First-principles data

According to the Boltzmann equation for a metal (on r²SCAN's electron-phonon coupling, with PBEsol's spin-orbit correction), Ta3B2 (P4/mbm) has a mean free path of electrons at 300 K in r2SCAN, with any correction for spin-orbit coupling of 16.9 nm, a phonon-limited resistivity at 300 K of 9.81 μΩ cm, a resistivity at 300 K of a square wire 8 nm wide in r2SCAN, with any correction for spin-orbit coupling of 20.5 μΩ cm, a Drude lifetime of the electrons at 300 K in r2SCAN, with any correction for spin-orbit coupling of 23.8 fs, a ratio of the highest to the lowest resistivity by direction in r2SCAN, with any correction for spin-orbit coupling of 1.77 and a phonon-limited resistivity at 300 K along the best direction in r2SCAN, with any correction for spin-orbit coupling of 6.98 μΩ cm.
According to phonons alone in r²SCAN, at 300 K, LiCa2Mg3 (R-3m) has a mean free path of electrons at 300 K in r2SCAN, with any correction for spin-orbit coupling of 15.4 nm and a phonon-limited resistivity at 300 K in r2SCAN, with any correction for spin-orbit coupling of 9.29 μΩ cm.
At the phonons alone in r²SCAN, at 300 K level, ScRh2In (I4/mmm) shows a mean free path of electrons at 300 K in r2SCAN, with any correction for spin-orbit coupling of 21.3 nm and a phonon-limited resistivity at 300 K of 16.22 μΩ cm.
According to the Boltzmann equation for a metal (on r²SCAN's electron-phonon coupling, with PBEsol's spin-orbit correction), TiW7 (Im-3m) has a mean free path of electrons at 300 K in r2SCAN, with any correction for spin-orbit coupling of 23.5 nm, a phonon-limited resistivity at 300 K in r2SCAN, with any correction for spin-orbit coupling of 6.74 μΩ cm, a resistivity at 300 K of a square wire 8 nm wide in r2SCAN, with any correction for spin-orbit coupling of 27.2 μΩ cm, a Drude lifetime of the electrons at 300 K of 26.2 fs, a ratio of the highest to the lowest resistivity by direction in r2SCAN, with any correction for spin-orbit coupling of 1.00 and a phonon-limited resistivity at 300 K along the best direction in r2SCAN, with any correction for spin-orbit coupling of 6.74 μΩ cm.
At the the Boltzmann equation for a metal (on r²SCAN's electron-phonon coupling, with PBEsol's spin-orbit correction) level, rock-salt HfN (Fm-3m) shows a mean free path of electrons at 300 K in r2SCAN, with any correction for spin-orbit coupling of 4.3 nm, a phonon-limited resistivity at 300 K of 16.33 μΩ cm, a resistivity at 300 K of a square wire 8 nm wide in r2SCAN, with any correction for spin-orbit coupling of 22.7 μΩ cm, a Drude lifetime of the electrons at 300 K in r2SCAN, with any correction for spin-orbit coupling of 3.6 fs, a ratio of the highest to the lowest resistivity by direction in r2SCAN, with any correction for spin-orbit coupling of 1.00 and a phonon-limited resistivity at 300 K along the best direction in r2SCAN, with any correction for spin-orbit coupling of 16.33 μΩ cm. In experiments on it, the resistivity is 32 μΩ cm (NaCl type).
At the the Boltzmann equation for a metal (on r²SCAN's electron-phonon coupling, with PBEsol's spin-orbit correction) level, Ta5As4 (I4/m) shows a mean free path of electrons at 300 K in r2SCAN, with any correction for spin-orbit coupling of 5.6 nm, a phonon-limited resistivity at 300 K in r2SCAN, with any correction for spin-orbit coupling of 64.67 μΩ cm, a resistivity at 300 K of a square wire 8 nm wide in r2SCAN, with any correction for spin-orbit coupling of 55.8 μΩ cm, a Drude lifetime of the electrons at 300 K in r2SCAN, with any correction for spin-orbit coupling of 14.1 fs, a ratio of the highest to the lowest resistivity by direction of 2.76 and a phonon-limited resistivity at 300 K along the best direction of 37.19 μΩ cm.
According to phonons alone in r²SCAN, at 300 K, Sc3TiN4 (Cmmm) has a mean free path of electrons at 300 K in r2SCAN, with any correction for spin-orbit coupling of 11.8 nm and a phonon-limited resistivity at 300 K of 14.89 μΩ cm.
According to phonons alone in r²SCAN, at 300 K, Sc3Ti4Ge2N10 (R-3m) has a mean free path of electrons at 300 K in r2SCAN, with any correction for spin-orbit coupling of 4.6 nm and a phonon-limited resistivity at 300 K of 41.05 μΩ cm.
According to phonons alone in r²SCAN, at 300 K, C49 TiSi2 (Cmcm) has a mean free path of electrons at 300 K in r2SCAN, with any correction for spin-orbit coupling of 14.2 nm and a phonon-limited resistivity at 300 K in r2SCAN, with any correction for spin-orbit coupling of 17.04 μΩ cm.
At the phonons alone in r²SCAN, at 300 K level, Co3Al3Si4 (Im-3m) shows a mean free path of electrons at 300 K in r2SCAN, with any correction for spin-orbit coupling of 7.5 nm and a phonon-limited resistivity at 300 K of 30.43 μΩ cm.
At the the Boltzmann equation for a metal (on r²SCAN's electron-phonon coupling, with PBEsol's spin-orbit correction) level, Pt2Se3 (R-3m) (remark: relaxed again to a c axis 7% longer than its try's) shows a mean free path of electrons at 300 K in r2SCAN, with any correction for spin-orbit coupling of 6.3 nm and a phonon-limited resistivity at 300 K in r2SCAN, with any correction for spin-orbit coupling of 60.72 μΩ cm.
According to the Boltzmann equation for a metal (on r²SCAN's electron-phonon coupling, with PBEsol's spin-orbit correction), Hf2CN (R-3m) has a mean free path of electrons at 300 K in r2SCAN, with any correction for spin-orbit coupling of 9.6 nm, a phonon-limited resistivity at 300 K of 11.19 μΩ cm, a resistivity at 300 K of a square wire 8 nm wide in r2SCAN, with any correction for spin-orbit coupling of 24.8 μΩ cm, a Drude lifetime of the electrons at 300 K in r2SCAN, with any correction for spin-orbit coupling of 9.1 fs, a ratio of the highest to the lowest resistivity by direction in r2SCAN, with any correction for spin-orbit coupling of 1.10 and a phonon-limited resistivity at 300 K along the best direction in r2SCAN, with any correction for spin-orbit coupling of 10.85 μΩ cm.
At the the Boltzmann equation for a metal (on r²SCAN's electron-phonon coupling, with PBEsol's spin-orbit correction) level, Hf4N (Pm-3m) shows a mean free path of electrons at 300 K in r2SCAN, with any correction for spin-orbit coupling of 3.7 nm, a phonon-limited resistivity at 300 K of 35.88 μΩ cm, a resistivity at 300 K of a square wire 8 nm wide in r2SCAN, with any correction for spin-orbit coupling of 46.6 μΩ cm, a Drude lifetime of the electrons at 300 K in r2SCAN, with any correction for spin-orbit coupling of 8.8 fs, a ratio of the highest to the lowest resistivity by direction in r2SCAN, with any correction for spin-orbit coupling of 1.00 and a phonon-limited resistivity at 300 K along the best direction in r2SCAN, with any correction for spin-orbit coupling of 35.88 μΩ cm.
According to phonons alone in r²SCAN, at 300 K, PdZn5 (P-62m) has a mean free path of electrons at 300 K in r2SCAN, with any correction for spin-orbit coupling of 14.1 nm and a phonon-limited resistivity at 300 K in r2SCAN, with any correction for spin-orbit coupling of 6.60 μΩ cm.
At the the Boltzmann equation for a metal (on r²SCAN's electron-phonon coupling, with PBEsol's spin-orbit correction) level, W2RhPt3 (Pmn2_1) shows a mean free path of electrons at 300 K in r2SCAN, with any correction for spin-orbit coupling of 2.5 nm, a phonon-limited resistivity at 300 K in r2SCAN, with any correction for spin-orbit coupling of 66.66 μΩ cm, a resistivity at 300 K of a square wire 8 nm wide of 51.9 μΩ cm, a Drude lifetime of the electrons at 300 K in r2SCAN, with any correction for spin-orbit coupling of 6.0 fs, a ratio of the highest to the lowest resistivity by direction in r2SCAN, with any correction for spin-orbit coupling of 2.50 and a phonon-limited resistivity at 300 K along the best direction in r2SCAN, with any correction for spin-orbit coupling of 42.38 μΩ cm.
At the phonons alone in r²SCAN, at 300 K level, NiZn2Ga (P6_3/mmc) shows a mean free path of electrons at 300 K in r2SCAN, with any correction for spin-orbit coupling of 15.3 nm and a phonon-limited resistivity at 300 K in r2SCAN, with any correction for spin-orbit coupling of 7.84 μΩ cm.